DFT results

PBE0-D3(BJ) on r²SCAN+rVV10 geometries gives the reaction Si-CH3 + NH3 → Si-NH2 + CH4 of one molecule with one Si-CH3 bond in porous carbon-doped oxide (SiCOH) with a methyl-to-silicon ratio of 2:3 (Si27C18O45H54 supercell) (single typical site: bond length 1.83 Å, Si under attack with 3 O and 1 C neighbors, departing C with 3 H and 1 Si neighbors and angles to the bond of 110°, 110° and 112°) (remark: the glass is a bond-switching model) a calculated E_g(Γ) before the molecule arrives of 7.82 eV, a calculated Γ–Γ gap of the periodic cell at the reactant-complex geometry of 6.64 eV, a calculated zone-center band gap of the transition-state supercell of 6.12 eV and a calculated band gap E_g of the simulation cell (Γ point, product) of 7.04 eV.

r²SCAN+rVV10 predicts that the reaction Zr-O + H2O → Zr-OH + H-O of one molecule with one Zr-O bond in a-Zr2Al2O7 (local geometry of one bond selected for a low transition state: length 2.23 Å, Zr–O–Zr angles involving it 87° and 146°, 7 O nearest neighbours at the attacked Zr, 3 Zr at the leaving O) (remark: a learned potential made the glass) has a calculated E_g(Γ) before the molecule arrives of 4.29 eV.